Computed values

compound  theory  remark  log10 of the desorption rate constant in s⁻¹ (200 °C)  log10 of the desorption rate constant in s⁻¹ (300 °C)  log10 of the desorption rate constant in s⁻¹ (400 °C)
SiI$_2$* on the Si-terminated hexagonal MoSi$_2$(10$\bar{1}$1) surface  detailed balance with unit sticking on rev-vdW-DF2  this method missed its lab check on binding energies; the surface itself rearranges  -10.3  -5.5  -2.1